First-principles data

ordered W$_{0.5}$Mo$_{0.5}$ in No. 65 (+1.6% biaxial strain in the (100) plane) was studied in DFT (LDA) (remark: without LO-TO splitting), where its highest optical phonon frequency at Γ equals 237 cm^-1.
Within PET-OMAD-S+D3(BJ) (machine-learned potential), YSc$_5$GaN$_7$ in No. 8 (remark: without LO-TO splitting) is found to have a highest optical phonon frequency at Γ of 667 cm^-1.
cubic LaAlO3 in Pm-3m was studied in DFT-PBEsol (remark: without LO-TO splitting), where its highest optical phonon frequency at Γ equals 680 cm^-1.
Within DFT-PBE, ordered Mg$_{0.75}$Zn$_{0.25}$O in No. 65 (-2.4% uniaxial strain along [010], other dimensions held) (remark: without LO-TO splitting) is found to have a highest optical phonon frequency at Γ of 568 cm^-1.
hcp Ir in P63/mmc (at 15 GPa) was studied in GFN1-xTB (tight binding) (remark: without LO-TO splitting), where its highest optical phonon frequency at Γ equals 135 cm^-1.
BaSrZr2O6 in Pmm2 was studied in DFT-PBEsol (remark: without LO-TO splitting), where its highest optical phonon frequency at Γ equals 750 cm^-1.
Within PET-MAD-S 1.6 (machine-learned potential), Pb$_3$Sn in No. 115 (remark: without LO-TO splitting) is found to have a highest optical phonon frequency at Γ of 148 cm^-1.
Within MACE-MPA-0+D3(BJ) (machine-learned potential), ZrPtS$_4$ in No. 156 (remark: without LO-TO splitting) is found to have a highest optical phonon frequency at Γ of 339 cm^-1.
Within PET-MAD-S 1.6 (machine-learned potential), CGeSi$_4$ in No. 156 (remark: without LO-TO splitting) is found to have a highest optical phonon frequency at Γ of 676 cm^-1.
Within MACE-MPA-0 (machine-learned potential), PdCr2RuP4 in P-3m1 (remark: without LO-TO splitting) is found to have a highest optical phonon frequency at Γ of 306 cm^-1.
Cu3Au-type HfRh$_3$ (-3.6% biaxial strain in the (001) plane, other dimensions held) was studied in rev-vdW-DF2 (remark: without LO-TO splitting), where its highest optical phonon frequency at Γ equals 247 cm^-1.
GeTi$_3$O$_8$ in No. 149 (-4.5% uniaxial strain along [0001]) was studied in DFT-PBEsol (remark: without LO-TO splitting), where its highest optical phonon frequency at Γ equals 1052 cm^-1.